Calculated properties

Q: What does PBEsol ΔSCF on r2SCAN+rVV10 geometries give for a surface Ru atom (bonded to O and 9 Ru, and to C of the adsorbate; 1.1 Å below the adsorbate-free surface's top heavy atom; one of 2 alike) beside intact adsorbed CH2 on (2×2)-O/Ru(0001) (0.25 ML, hcp hollow) (coverage 0.99 × 10¹⁴ cm⁻²)?
A: The BE(Ru 3d5/2) relative to the Fermi edge with single-line experimental calibration is 280.12 eV and the binding energy offset of the ruthenium 3d5/2 photoemission peak from the substrate's own peak is 0.12 eV.

Task: estimate the r2SCAN ΔSCF on r2SCAN+rVV10 geometries result for a surface Ru atom (bonded to 6 Al and 4 Ru, and to O of the adsorbate; 0.1 Å above the adsorbate-free surface's top heavy atom) beside intact adsorbed SiMe3(OMe) on bare RuAl(110) (coverage 1.00 per nm²) (remark: its lab check passed, but had no case like this; its calibration, in a metal, may not carry over; at best metastable, as a reacted form is lower).
Answer: BE(Ru 3d5/2) relative to the Fermi edge with single-line experimental calibration 278.75 eV

Task: estimate the r2SCAN ΔSCF on r2SCAN+rVV10 geometries result for a Ru atom (bonded to 4 O, and to Ir of the surface) of intact adsorbed RuO4 on bare Ir(111) (coverage 0.98 per nm²) (remark: its lab check passed, but had no case like this; its calibration, in a metal, may not carry over; at best metastable, as a reacted form is lower; less sure for a transition metal in a compound).
Answer: BE(Ru 3d5/2) relative to the Fermi edge with single-line experimental calibration 282.32 eV

Task: estimate the r2SCAN ΔSCF on r2SCAN+rVV10 geometries result for a Ru atom (in O3Ru; bonded to 3 O, and to 2 Cu of the surface) of the adsorbed product of the step RuO4 → RuO3* + O* on clean Cu(111) (coverage 1.14 × 10¹⁴ cm⁻²) (remark: its lab check passed, but had no case like this; its calibration, in a metal, may not carry over; the product may have lower forms; less sure for a transition metal in a compound).
Answer: BE(Ru 3d5/2) relative to the Fermi edge with single-line experimental calibration 281.25 eV